Relaxed structures from a DFT study of these cases:
- a 2-atom Ag cluster on Rh(111)
- a single Ag adatom on Rh(111)
- a 3-atom Ag cluster on Rh(111)
- a 4-atom Ag cluster on Rh(111)
- a 5-atom Ag cluster on Rh(111)
- a 6-atom Ag cluster on Rh(111)

They can include metastable forms and reference structures, such as a clean host or a free molecule. Learned potentials proposed many of the starting structures, and made any amorphous part.

A slab (Ag3Rh64), relaxed in RPBE with the first 32 atoms held:
67
Lattice="10.9002 0 0 5.4501 9.4399 0 0 0 25.5347" pbc="T T F"
Rh 1.362 0.787 2.035
Rh 4.088 0.787 2.035
Rh 6.812 0.787 2.035
Rh 9.538 0.787 2.035
Rh 2.725 3.147 2.035
Rh 5.45 3.147 2.035
Rh 8.175 3.147 2.035
Rh 10.9 3.147 2.035
Rh 4.088 5.506 2.035
Rh 6.812 5.506 2.035
Rh 9.538 5.506 2.035
Rh 12.262 5.506 2.035
Rh 5.45 7.866 2.035
Rh 8.175 7.866 2.035
Rh 10.9 7.866 2.035
Rh 13.625 7.866 2.035
Rh 2.725 1.573 4.259
Rh 5.45 1.573 4.259
Rh 8.175 1.573 4.259
Rh 10.9 1.573 4.259
Rh 4.088 3.933 4.259
Rh 6.812 3.933 4.259
Rh 9.538 3.933 4.259
Rh 12.262 3.933 4.259
Rh 5.45 6.293 4.259
Rh 8.175 6.293 4.259
Rh 10.9 6.293 4.259
Rh 13.625 6.293 4.259
Rh 6.812 8.653 4.259
Rh 9.538 8.653 4.259
Rh 12.262 8.653 4.259
Rh 14.988 8.653 4.259
Rh 2.725 -0.001 6.447
Rh 8.175 0.004 6.442
Rh 6.811 2.359 6.445
Rh 9.538 2.359 6.444
Rh 2.724 4.72 6.433
Rh 5.454 4.717 6.442
Rh 8.175 4.721 6.444
Rh 10.895 4.717 6.442
Rh 4.087 7.079 6.433
Rh 12.263 7.079 6.433
Rh 0.009 0.002 6.453
Rh 5.44 0.002 6.453
Rh 1.365 2.35 6.453
Rh 4.084 2.35 6.453
Rh 6.819 7.087 6.453
Rh 9.53 7.087 6.453
Rh 6.822 0.786 8.641
Rh 9.528 0.787 8.641
Rh 8.175 3.146 8.633
Rh 2.724 3.186 8.627
Rh 5.455 3.154 8.641
Rh 10.895 3.154 8.641
Rh 4.085 5.507 8.625
Rh 6.808 5.498 8.641
Rh 9.542 5.498 8.641
Rh 12.264 5.507 8.625
Rh 5.415 7.846 8.627
Rh 10.934 7.846 8.627
Rh 13.625 7.864 8.625
Rh 1.334 0.803 8.656
Rh 4.115 0.803 8.656
Rh 8.175 7.833 8.656
Ag 2.724 1.673 10.966
Ag 6.725 8.602 10.966
Ag 9.624 8.602 10.966

A slab (Ag3Rh64, net moment 0.7 μB), relaxed in r2SCAN+rVV10 with the first 32 atoms held:
67
Lattice="10.7147 0 0 5.3573 9.2792 0 0 0 25.1" pbc="T T F"
Rh 1.339 0.774 2
Rh 4.019 0.774 2
Rh 6.696 0.774 2
Rh 9.376 0.774 2
Rh 2.679 3.093 2
Rh 5.357 3.093 2
Rh 8.036 3.093 2
Rh 10.715 3.093 2
Rh 4.019 5.412 2
Rh 6.696 5.412 2
Rh 9.376 5.412 2
Rh 12.054 5.412 2
Rh 5.357 7.732 2
Rh 8.036 7.732 2
Rh 10.715 7.732 2
Rh 13.393 7.732 2
Rh 2.679 1.546 4.187
Rh 5.357 1.546 4.187
Rh 8.036 1.546 4.187
Rh 10.715 1.546 4.187
Rh 4.019 3.866 4.187
Rh 6.696 3.866 4.187
Rh 9.376 3.866 4.187
Rh 12.054 3.866 4.187
Rh 5.357 6.186 4.187
Rh 8.036 6.186 4.187
Rh 10.715 6.186 4.187
Rh 13.393 6.186 4.187
Rh 6.696 8.506 4.187
Rh 9.376 8.506 4.187
Rh 12.054 8.506 4.187
Rh 14.733 8.506 4.187
Rh 2.677 0.006 6.331
Rh 1.344 2.315 6.331
Rh 4.018 2.32 6.341
Rh 6.696 2.319 6.34
Rh 9.373 2.32 6.343
Rh 5.356 4.639 6.34
Rh 8.032 4.637 6.334
Rh 10.71 4.637 6.343
Rh 13.392 4.642 6.342
Rh 6.695 6.957 6.343
Rh 9.371 6.956 6.343
Rh 12.051 6.957 6.348
Rh 14.732 6.961 6.345
Rh 10.716 9.276 6.343
Rh 13.394 9.278 6.345
Rh 16.068 9.277 6.347
Rh 1.34 0.774 8.499
Rh 4.016 0.772 8.498
Rh 6.694 0.77 8.501
Rh 9.375 0.775 8.516
Rh 2.677 3.092 8.498
Rh 5.356 3.092 8.499
Rh 8.021 3.078 8.5
Rh 10.733 3.076 8.493
Rh 4.014 5.412 8.501
Rh 6.676 5.407 8.5
Rh 9.394 5.424 8.492
Rh 12.057 5.409 8.511
Rh 5.359 7.731 8.516
Rh 10.712 7.737 8.511
Rh 13.394 7.733 8.503
Rh 8.03 7.757 8.493
Ag 9.438 3.829 10.748
Ag 8.035 6.26 10.748
Ag 8.636 4.986 12.998

A slab (Ag3Rh64), relaxed in RPBE with the first 32 atoms held:
67
Lattice="10.9002 0 0 5.4501 9.4399 0 0 0 25.5347" pbc="T T F"
Rh 1.362 0.787 2.035
Rh 4.088 0.787 2.035
Rh 6.812 0.787 2.035
Rh 9.538 0.787 2.035
Rh 2.725 3.147 2.035
Rh 5.45 3.147 2.035
Rh 8.175 3.147 2.035
Rh 10.9 3.147 2.035
Rh 4.088 5.506 2.035
Rh 6.812 5.506 2.035
Rh 9.538 5.506 2.035
Rh 12.262 5.506 2.035
Rh 5.45 7.866 2.035
Rh 8.175 7.866 2.035
Rh 10.9 7.866 2.035
Rh 13.625 7.866 2.035
Rh 2.725 1.573 4.259
Rh 5.45 1.573 4.259
Rh 8.175 1.573 4.259
Rh 10.9 1.573 4.259
Rh 4.088 3.933 4.259
Rh 6.812 3.933 4.259
Rh 9.538 3.933 4.259
Rh 12.262 3.933 4.259
Rh 5.45 6.293 4.259
Rh 8.175 6.293 4.259
Rh 10.9 6.293 4.259
Rh 13.625 6.293 4.259
Rh 6.812 8.653 4.259
Rh 9.538 8.653 4.259
Rh 12.262 8.653 4.259
Rh 14.988 8.653 4.259
Rh 2.724 0.004 6.435
Rh 8.177 0 6.442
Rh 1.366 2.357 6.435
Rh 4.088 2.36 6.439
Rh 6.815 2.361 6.442
Rh 9.538 2.362 6.445
Rh 5.452 4.721 6.442
Rh 8.173 4.719 6.44
Rh 10.895 4.718 6.448
Rh 13.624 4.722 6.44
Rh 4.089 7.082 6.442
Rh 6.814 7.079 6.445
Rh 9.534 7.076 6.448
Rh 12.26 7.078 6.445
Rh 10.901 9.438 6.44
Rh 16.348 9.439 6.444
Rh 1.364 0.787 8.631
Rh 4.088 0.787 8.629
Rh 6.811 0.783 8.63
Rh 9.538 0.786 8.644
Rh 2.726 3.146 8.629
Rh 5.448 3.145 8.629
Rh 8.163 3.131 8.638
Rh 10.917 3.132 8.637
Rh 4.084 5.507 8.63
Rh 6.793 5.504 8.638
Rh 9.557 5.517 8.64
Rh 12.27 5.505 8.639
Rh 5.45 7.867 8.644
Rh 8.171 7.888 8.636
Rh 10.903 7.874 8.639
Rh 13.627 7.867 8.632
Ag 9.595 3.888 10.979
Ag 8.165 6.366 10.979
Ag 8.675 5.009 13.318

A slab (Ag4Rh64), relaxed in PBEsol with the first 32 atoms held:
68
Lattice="10.692 0 0 5.346 9.2596 0 0 0 25.047" pbc="T T F"
Rh 1.336 0.772 1.996
Rh 4.01 0.772 1.996
Rh 6.682 0.772 1.996
Rh 9.356 0.772 1.996
Rh 2.673 3.087 1.996
Rh 5.346 3.087 1.996
Rh 8.019 3.087 1.996
Rh 10.692 3.087 1.996
Rh 4.01 5.401 1.996
Rh 6.682 5.401 1.996
Rh 9.356 5.401 1.996
Rh 12.028 5.401 1.996
Rh 5.346 7.716 1.996
Rh 8.019 7.716 1.996
Rh 10.692 7.716 1.996
Rh 13.365 7.716 1.996
Rh 2.673 1.543 4.178
Rh 5.346 1.543 4.178
Rh 8.019 1.543 4.178
Rh 10.692 1.543 4.178
Rh 4.01 3.858 4.178
Rh 6.682 3.858 4.178
Rh 9.356 3.858 4.178
Rh 12.028 3.858 4.178
Rh 5.346 6.173 4.178
Rh 8.019 6.173 4.178
Rh 10.692 6.173 4.178
Rh 13.365 6.173 4.178
Rh 6.682 8.488 4.178
Rh 9.356 8.488 4.178
Rh 12.028 8.488 4.178
Rh 14.702 8.488 4.178
Rh 0.005 0.002 6.327
Rh 2.68 0.004 6.342
Rh 5.342 0.003 6.337
Rh 8.02 0.005 6.323
Rh 1.341 2.309 6.338
Rh 4.01 2.31 6.337
Rh 6.682 2.314 6.331
Rh 9.356 2.317 6.331
Rh 2.673 4.63 6.317
Rh 5.351 4.628 6.323
Rh 8.021 4.629 6.331
Rh 10.688 4.628 6.327
Rh 4.009 6.944 6.316
Rh 6.687 6.948 6.327
Rh 12.028 6.944 6.317
Rh 9.353 6.952 6.338
Rh 1.301 0.79 8.485
Rh 4.022 0.779 8.486
Rh 6.721 0.76 8.479
Rh 9.354 0.769 8.48
Rh 2.667 3.125 8.477
Rh 5.356 3.126 8.479
Rh 8.02 3.087 8.488
Rh 10.687 3.096 8.486
Rh 4.006 5.404 8.465
Rh 6.68 5.401 8.48
Rh 9.361 5.392 8.486
Rh 12.029 5.402 8.467
Rh 5.313 7.697 8.462
Rh 8.018 7.676 8.485
Rh 10.722 7.691 8.477
Rh 13.366 7.712 8.465
Ag 2.64 1.611 10.736
Ag 5.438 1.598 10.711
Ag 6.602 8.441 10.701
Ag 9.398 8.428 10.736

A slab (Ag4Rh64), relaxed in PBEsol with the first 32 atoms held:
68
Lattice="10.692 0 0 5.346 9.2596 0 0 0 25.047" pbc="T T F"
Rh 1.336 0.772 1.996
Rh 4.01 0.772 1.996
Rh 6.682 0.772 1.996
Rh 9.356 0.772 1.996
Rh 2.673 3.087 1.996
Rh 5.346 3.087 1.996
Rh 8.019 3.087 1.996
Rh 10.692 3.087 1.996
Rh 4.01 5.401 1.996
Rh 6.682 5.401 1.996
Rh 9.356 5.401 1.996
Rh 12.028 5.401 1.996
Rh 5.346 7.716 1.996
Rh 8.019 7.716 1.996
Rh 10.692 7.716 1.996
Rh 13.365 7.716 1.996
Rh 2.673 1.543 4.178
Rh 5.346 1.543 4.178
Rh 8.019 1.543 4.178
Rh 10.692 1.543 4.178
Rh 4.01 3.858 4.178
Rh 6.682 3.858 4.178
Rh 9.356 3.858 4.178
Rh 12.028 3.858 4.178
Rh 5.346 6.173 4.178
Rh 8.019 6.173 4.178
Rh 10.692 6.173 4.178
Rh 13.365 6.173 4.178
Rh 6.682 8.488 4.178
Rh 9.356 8.488 4.178
Rh 12.028 8.488 4.178
Rh 14.702 8.488 4.178
Rh 0.004 -0.001 6.33
Rh 2.675 0.001 6.323
Rh 5.345 0 6.33
Rh 8.021 0.005 6.327
Rh 1.341 2.314 6.33
Rh 4.009 2.314 6.33
Rh 6.683 2.315 6.329
Rh 9.359 2.315 6.329
Rh 5.351 4.629 6.327
Rh 8.021 4.632 6.329
Rh 10.69 4.629 6.327
Rh 13.367 4.635 6.319
Rh 6.684 6.949 6.33
Rh 9.357 6.949 6.33
Rh 12.034 6.943 6.32
Rh 14.699 6.943 6.32
Rh 1.311 0.788 8.471
Rh 4.039 0.788 8.471
Rh 6.691 0.772 8.484
Rh 9.351 0.772 8.484
Rh 2.675 3.114 8.476
Rh 5.35 3.094 8.484
Rh 8.021 3.087 8.474
Rh 10.691 3.093 8.484
Rh 4.01 5.403 8.471
Rh 6.681 5.397 8.484
Rh 9.361 5.397 8.484
Rh 12.032 5.403 8.471
Rh 5.325 7.704 8.476
Rh 8.021 7.686 8.471
Rh 10.717 7.704 8.476
Rh 13.367 7.716 8.471
Ag 2.674 1.634 10.72
Ag 6.606 8.443 10.72
Ag 9.436 8.444 10.72
Ag 2.674 0.001 12.874

A slab (Ag4Rh64), relaxed in PBEsol with the first 32 atoms held:
68
Lattice="10.692 0 0 5.346 9.2596 0 0 0 25.047" pbc="T T F"
Rh 1.336 0.772 1.996
Rh 4.01 0.772 1.996
Rh 6.682 0.772 1.996
Rh 9.356 0.772 1.996
Rh 2.673 3.087 1.996
Rh 5.346 3.087 1.996
Rh 8.019 3.087 1.996
Rh 10.692 3.087 1.996
Rh 4.01 5.401 1.996
Rh 6.682 5.401 1.996
Rh 9.356 5.401 1.996
Rh 12.028 5.401 1.996
Rh 5.346 7.716 1.996
Rh 8.019 7.716 1.996
Rh 10.692 7.716 1.996
Rh 13.365 7.716 1.996
Rh 2.673 1.543 4.178
Rh 5.346 1.543 4.178
Rh 8.019 1.543 4.178
Rh 10.692 1.543 4.178
Rh 4.01 3.858 4.178
Rh 6.682 3.858 4.178
Rh 9.356 3.858 4.178
Rh 12.028 3.858 4.178
Rh 5.346 6.173 4.178
Rh 8.019 6.173 4.178
Rh 10.692 6.173 4.178
Rh 13.365 6.173 4.178
Rh 6.682 8.488 4.178
Rh 9.356 8.488 4.178
Rh 12.028 8.488 4.178
Rh 14.702 8.488 4.178
Rh 2.673 0.002 6.32
Rh 5.349 0.002 6.32
Rh 1.338 2.314 6.32
Rh 4.011 2.316 6.324
Rh 6.684 2.314 6.32
Rh 9.357 2.318 6.333
Rh 2.676 4.632 6.32
Rh 5.346 4.632 6.32
Rh 8.022 4.631 6.332
Rh 10.692 4.632 6.332
Rh 4.011 6.949 6.329
Rh 6.686 6.944 6.333
Rh 9.357 6.943 6.332
Rh 12.028 6.944 6.333
Rh 13.37 9.258 6.329
Rh 16.036 9.259 6.33
Rh 1.34 0.773 8.47
Rh 4.011 0.775 8.468
Rh 6.683 0.774 8.47
Rh 9.357 0.772 8.49
Rh 2.677 3.086 8.468
Rh 5.346 3.086 8.468
Rh 8 3.066 8.48
Rh 10.715 3.066 8.48
Rh 4.012 5.4 8.47
Rh 6.656 5.395 8.48
Rh 9.357 5.402 8.463
Rh 12.059 5.395 8.48
Rh 5.347 7.718 8.49
Rh 8.012 7.746 8.48
Rh 10.702 7.746 8.48
Rh 13.368 7.718 8.49
Ag 9.355 3.776 10.727
Ag 7.95 6.216 10.727
Ag 10.766 6.214 10.727
Ag 9.358 5.402 12.893

A slab (Ag4Rh64, net moment 1.2 μB), relaxed in r2SCAN+rVV10 with the first 32 atoms held:
68
Lattice="10.7147 0 0 5.3573 9.2792 0 0 0 25.1" pbc="T T F"
Rh 1.339 0.774 2
Rh 4.019 0.774 2
Rh 6.696 0.774 2
Rh 9.376 0.774 2
Rh 2.679 3.093 2
Rh 5.357 3.093 2
Rh 8.036 3.093 2
Rh 10.715 3.093 2
Rh 4.019 5.412 2
Rh 6.696 5.412 2
Rh 9.376 5.412 2
Rh 12.054 5.412 2
Rh 5.357 7.732 2
Rh 8.036 7.732 2
Rh 10.715 7.732 2
Rh 13.393 7.732 2
Rh 2.679 1.546 4.187
Rh 5.357 1.546 4.187
Rh 8.036 1.546 4.187
Rh 10.715 1.546 4.187
Rh 4.019 3.866 4.187
Rh 6.696 3.866 4.187
Rh 9.376 3.866 4.187
Rh 12.054 3.866 4.187
Rh 5.357 6.186 4.187
Rh 8.036 6.186 4.187
Rh 10.715 6.186 4.187
Rh 13.393 6.186 4.187
Rh 6.696 8.506 4.187
Rh 9.376 8.506 4.187
Rh 12.054 8.506 4.187
Rh 14.733 8.506 4.187
Rh 0.003 0.002 6.343
Rh 8.036 0.004 6.341
Rh 6.696 2.319 6.348
Rh 5.361 4.637 6.341
Rh 10.709 4.636 6.347
Rh 13.391 4.639 6.334
Rh 6.7 6.961 6.342
Rh 12.053 6.957 6.334
Rh 14.731 6.958 6.333
Rh 2.685 0.004 6.355
Rh 5.352 0.002 6.351
Rh 1.343 2.313 6.355
Rh 4.017 2.314 6.351
Rh 9.374 2.321 6.352
Rh 8.037 4.638 6.352
Rh 9.371 6.965 6.355
Rh 1.304 0.789 8.509
Rh 4.028 0.779 8.51
Rh 6.731 0.761 8.503
Rh 9.373 0.769 8.512
Rh 2.673 3.129 8.5
Rh 5.364 3.129 8.503
Rh 8.033 3.091 8.52
Rh 10.71 3.099 8.518
Rh 4.013 5.414 8.495
Rh 6.692 5.413 8.512
Rh 9.379 5.406 8.518
Rh 12.053 5.412 8.498
Rh 5.323 7.713 8.484
Rh 8.032 7.694 8.509
Rh 10.743 7.709 8.5
Rh 13.392 7.728 8.495
Ag 6.602 8.451 10.744
Ag 2.639 1.617 10.779
Ag 5.455 1.604 10.756
Ag 9.417 8.437 10.779

A slab (Ag4Rh64), relaxed in RPBE with the first 32 atoms held:
68
Lattice="10.9002 0 0 5.4501 9.4399 0 0 0 25.5347" pbc="T T F"
Rh 1.362 0.787 2.035
Rh 4.088 0.787 2.035
Rh 6.812 0.787 2.035
Rh 9.538 0.787 2.035
Rh 2.725 3.147 2.035
Rh 5.45 3.147 2.035
Rh 8.175 3.147 2.035
Rh 10.9 3.147 2.035
Rh 4.088 5.506 2.035
Rh 6.812 5.506 2.035
Rh 9.538 5.506 2.035
Rh 12.262 5.506 2.035
Rh 5.45 7.866 2.035
Rh 8.175 7.866 2.035
Rh 10.9 7.866 2.035
Rh 13.625 7.866 2.035
Rh 2.725 1.573 4.259
Rh 5.45 1.573 4.259
Rh 8.175 1.573 4.259
Rh 10.9 1.573 4.259
Rh 4.088 3.933 4.259
Rh 6.812 3.933 4.259
Rh 9.538 3.933 4.259
Rh 12.262 3.933 4.259
Rh 5.45 6.293 4.259
Rh 8.175 6.293 4.259
Rh 10.9 6.293 4.259
Rh 13.625 6.293 4.259
Rh 6.812 8.653 4.259
Rh 9.538 8.653 4.259
Rh 12.262 8.653 4.259
Rh 14.988 8.653 4.259
Rh 0.006 0.002 6.446
Rh 8.174 0.004 6.439
Rh 6.81 2.358 6.447
Rh 9.537 2.361 6.447
Rh 2.723 4.718 6.434
Rh 5.453 4.716 6.44
Rh 8.176 4.719 6.447
Rh 10.895 4.717 6.442
Rh 4.086 7.079 6.433
Rh 6.817 7.084 6.446
Rh 12.26 7.079 6.434
Rh 2.734 0.005 6.466
Rh 5.442 0.003 6.458
Rh 1.367 2.35 6.458
Rh 4.087 2.351 6.457
Rh 9.532 7.088 6.458
Rh 6.85 0.776 8.639
Rh 9.534 0.784 8.638
Rh 8.175 3.146 8.646
Rh 2.717 3.183 8.636
Rh 5.46 3.184 8.639
Rh 10.893 3.155 8.644
Rh 4.082 5.508 8.622
Rh 6.809 5.505 8.638
Rh 9.541 5.496 8.644
Rh 12.261 5.506 8.625
Rh 5.414 7.846 8.619
Rh 10.928 7.841 8.636
Rh 13.624 7.861 8.622
Rh 1.326 0.802 8.658
Rh 4.102 0.795 8.669
Rh 8.17 7.827 8.658
Ag 2.679 1.659 10.996
Ag 5.583 1.651 10.973
Ag 6.689 8.581 10.961
Ag 9.589 8.571 10.996

A slab (Ag4Rh64, net moment 0.9 μB), relaxed in r2SCAN+rVV10 with the first 32 atoms held:
68
Lattice="10.7147 0 0 5.3573 9.2792 0 0 0 25.1" pbc="T T F"
Rh 1.339 0.774 2
Rh 4.019 0.774 2
Rh 6.696 0.774 2
Rh 9.376 0.774 2
Rh 2.679 3.093 2
Rh 5.357 3.093 2
Rh 8.036 3.093 2
Rh 10.715 3.093 2
Rh 4.019 5.412 2
Rh 6.696 5.412 2
Rh 9.376 5.412 2
Rh 12.054 5.412 2
Rh 5.357 7.732 2
Rh 8.036 7.732 2
Rh 10.715 7.732 2
Rh 13.393 7.732 2
Rh 2.679 1.546 4.187
Rh 5.357 1.546 4.187
Rh 8.036 1.546 4.187
Rh 10.715 1.546 4.187
Rh 4.019 3.866 4.187
Rh 6.696 3.866 4.187
Rh 9.376 3.866 4.187
Rh 12.054 3.866 4.187
Rh 5.357 6.186 4.187
Rh 8.036 6.186 4.187
Rh 10.715 6.186 4.187
Rh 13.393 6.186 4.187
Rh 6.696 8.506 4.187
Rh 9.376 8.506 4.187
Rh 12.054 8.506 4.187
Rh 14.733 8.506 4.187
Rh 2.678 0 6.335
Rh 8.036 0.005 6.346
Rh 1.341 2.318 6.345
Rh 4.016 2.318 6.345
Rh 6.696 2.319 6.349
Rh 9.376 2.319 6.349
Rh 5.361 4.637 6.346
Rh 8.036 4.64 6.349
Rh 10.71 4.637 6.346
Rh 13.393 4.645 6.334
Rh 6.696 6.962 6.345
Rh 9.375 6.962 6.345
Rh 12.059 6.956 6.335
Rh 14.727 6.956 6.335
Rh 5.359 9.278 6.345
Rh 10.712 9.278 6.345
Rh 1.314 0.787 8.493
Rh 4.043 0.787 8.493
Rh 6.7 0.771 8.515
Rh 9.371 0.771 8.515
Rh 2.678 3.12 8.498
Rh 5.357 3.097 8.515
Rh 8.036 3.093 8.506
Rh 10.714 3.097 8.515
Rh 4.016 5.413 8.5
Rh 6.693 5.41 8.515
Rh 9.379 5.41 8.515
Rh 12.055 5.413 8.499
Rh 5.334 7.719 8.498
Rh 8.036 7.703 8.492
Rh 10.738 7.719 8.498
Rh 13.393 7.731 8.5
Ag 2.678 1.647 10.76
Ag 6.609 8.455 10.76
Ag 9.462 8.456 10.76
Ag 2.678 0 12.921

A slab (Ag4Rh64), relaxed in RPBE with the first 32 atoms held:
68
Lattice="10.9002 0 0 5.4501 9.4399 0 0 0 25.5347" pbc="T T F"
Rh 1.362 0.787 2.035
Rh 4.088 0.787 2.035
Rh 6.812 0.787 2.035
Rh 9.538 0.787 2.035
Rh 2.725 3.147 2.035
Rh 5.45 3.147 2.035
Rh 8.175 3.147 2.035
Rh 10.9 3.147 2.035
Rh 4.088 5.506 2.035
Rh 6.812 5.506 2.035
Rh 9.538 5.506 2.035
Rh 12.262 5.506 2.035
Rh 5.45 7.866 2.035
Rh 8.175 7.866 2.035
Rh 10.9 7.866 2.035
Rh 13.625 7.866 2.035
Rh 2.725 1.573 4.259
Rh 5.45 1.573 4.259
Rh 8.175 1.573 4.259
Rh 10.9 1.573 4.259
Rh 4.088 3.933 4.259
Rh 6.812 3.933 4.259
Rh 9.538 3.933 4.259
Rh 12.262 3.933 4.259
Rh 5.45 6.293 4.259
Rh 8.175 6.293 4.259
Rh 10.9 6.293 4.259
Rh 13.625 6.293 4.259
Rh 6.812 8.653 4.259
Rh 9.538 8.653 4.259
Rh 12.262 8.653 4.259
Rh 14.988 8.653 4.259
Rh 2.725 -0.001 6.443
Rh 8.175 0.003 6.443
Rh 1.365 2.356 6.449
Rh 4.084 2.356 6.449
Rh 6.811 2.359 6.446
Rh 9.539 2.359 6.446
Rh 5.453 4.718 6.443
Rh 8.175 4.721 6.446
Rh 10.896 4.718 6.443
Rh 13.625 4.724 6.437
Rh 6.814 7.084 6.449
Rh 9.536 7.084 6.449
Rh 12.266 7.077 6.437
Rh 14.984 7.077 6.437
Rh 5.454 9.438 6.449
Rh 10.895 9.438 6.449
Rh 1.337 0.801 8.64
Rh 4.112 0.801 8.64
Rh 6.818 0.786 8.643
Rh 9.531 0.786 8.643
Rh 8.175 3.146 8.634
Rh 2.725 3.171 8.637
Rh 5.452 3.152 8.643
Rh 10.897 3.152 8.643
Rh 4.086 5.507 8.63
Rh 6.809 5.501 8.643
Rh 9.541 5.501 8.643
Rh 12.263 5.507 8.63
Rh 8.175 7.837 8.64
Rh 5.428 7.854 8.637
Rh 10.921 7.854 8.637
Rh 13.625 7.865 8.63
Ag 2.724 1.686 10.985
Ag 6.715 8.596 10.984
Ag 9.635 8.597 10.985
Ag 8.174 9.439 13.241

A slab (Ag5Rh64), relaxed in PBEsol with the first 32 atoms held:
69
Lattice="10.692 0 0 5.346 9.2596 0 0 0 25.047" pbc="T T F"
Rh 1.336 0.772 1.996
Rh 4.01 0.772 1.996
Rh 6.682 0.772 1.996
Rh 9.356 0.772 1.996
Rh 2.673 3.087 1.996
Rh 5.346 3.087 1.996
Rh 8.019 3.087 1.996
Rh 10.692 3.087 1.996
Rh 4.01 5.401 1.996
Rh 6.682 5.401 1.996
Rh 9.356 5.401 1.996
Rh 12.028 5.401 1.996
Rh 5.346 7.716 1.996
Rh 8.019 7.716 1.996
Rh 10.692 7.716 1.996
Rh 13.365 7.716 1.996
Rh 2.673 1.543 4.178
Rh 5.346 1.543 4.178
Rh 8.019 1.543 4.178
Rh 10.692 1.543 4.178
Rh 4.01 3.858 4.178
Rh 6.682 3.858 4.178
Rh 9.356 3.858 4.178
Rh 12.028 3.858 4.178
Rh 5.346 6.173 4.178
Rh 8.019 6.173 4.178
Rh 10.692 6.173 4.178
Rh 13.365 6.173 4.178
Rh 6.682 8.488 4.178
Rh 9.356 8.488 4.178
Rh 12.028 8.488 4.178
Rh 14.702 8.488 4.178
Rh 1.341 2.314 6.33
Rh 4.009 2.314 6.33
Rh 6.681 2.316 6.319
Rh 9.361 2.316 6.319
Rh 5.346 4.632 6.323
Rh 8.021 4.629 6.311
Rh 10.695 4.632 6.323
Rh 13.366 4.641 6.345
Rh 6.682 6.949 6.328
Rh 9.359 6.949 6.328
Rh 12.036 6.948 6.34
Rh 14.697 6.948 6.34
Rh 5.344 9.255 6.338
Rh 8.021 9.258 6.334
Rh 10.697 9.255 6.338
Rh 13.367 9.255 6.336
Rh 1.343 0.78 8.487
Rh 4.008 0.78 8.487
Rh 6.678 0.811 8.478
Rh 9.364 0.811 8.478
Rh 2.675 3.073 8.485
Rh 5.35 3.085 8.477
Rh 8.021 3.085 8.464
Rh 10.692 3.085 8.477
Rh 4.02 5.365 8.487
Rh 6.713 5.379 8.458
Rh 9.33 5.379 8.459
Rh 12.023 5.365 8.487
Rh 5.385 7.736 8.482
Rh 8.021 7.712 8.494
Rh 10.657 7.736 8.483
Rh 13.367 7.73 8.485
Ag 5.452 6.138 10.701
Ag 10.591 6.136 10.702
Ag 11.971 8.564 10.738
Ag 14.763 8.565 10.738
Ag 13.368 6.112 10.773

A slab (Ag5Rh64), relaxed in PBEsol with the first 32 atoms held:
69
Lattice="10.692 0 0 5.346 9.2596 0 0 0 25.047" pbc="T T F"
Rh 1.336 0.772 1.996
Rh 4.01 0.772 1.996
Rh 6.682 0.772 1.996
Rh 9.356 0.772 1.996
Rh 2.673 3.087 1.996
Rh 5.346 3.087 1.996
Rh 8.019 3.087 1.996
Rh 10.692 3.087 1.996
Rh 4.01 5.401 1.996
Rh 6.682 5.401 1.996
Rh 9.356 5.401 1.996
Rh 12.028 5.401 1.996
Rh 5.346 7.716 1.996
Rh 8.019 7.716 1.996
Rh 10.692 7.716 1.996
Rh 13.365 7.716 1.996
Rh 2.673 1.543 4.178
Rh 5.346 1.543 4.178
Rh 8.019 1.543 4.178
Rh 10.692 1.543 4.178
Rh 4.01 3.858 4.178
Rh 6.682 3.858 4.178
Rh 9.356 3.858 4.178
Rh 12.028 3.858 4.178
Rh 5.346 6.173 4.178
Rh 8.019 6.173 4.178
Rh 10.692 6.173 4.178
Rh 13.365 6.173 4.178
Rh 6.682 8.488 4.178
Rh 9.356 8.488 4.178
Rh 12.028 8.488 4.178
Rh 14.702 8.488 4.178
Rh 0.001 0 6.329
Rh 2.675 0 6.333
Rh 5.349 0.004 6.322
Rh 8.02 -0.001 6.334
Rh 1.338 2.317 6.333
Rh 4.005 2.312 6.334
Rh 6.686 2.319 6.327
Rh 9.359 2.313 6.328
Rh 2.678 4.63 6.321
Rh 5.351 4.631 6.327
Rh 8.02 4.63 6.323
Rh 10.691 4.632 6.332
Rh 4.009 6.946 6.334
Rh 6.683 6.948 6.327
Rh 9.357 6.942 6.332
Rh 12.03 6.946 6.325
Rh 12.034 5.391 8.436
Rh 10.686 7.726 8.436
Rh 1.341 0.774 8.479
Rh 4.011 0.776 8.494
Rh 6.687 0.799 8.482
Rh 9.36 0.776 8.484
Rh 2.678 3.086 8.494
Rh 5.348 3.087 8.476
Rh 8.017 3.085 8.476
Rh 10.688 3.06 8.49
Rh 4.035 5.392 8.482
Rh 6.68 5.4 8.476
Rh 9.332 5.388 8.492
Rh 5.352 7.717 8.484
Rh 7.994 7.726 8.49
Rh 13.396 7.734 8.495
Ag 10.827 4.626 10.728
Ag 13.318 6.061 10.717
Ag 9.42 7.065 10.728
Ag 11.908 8.503 10.717
Ag 11.375 6.567 12.582
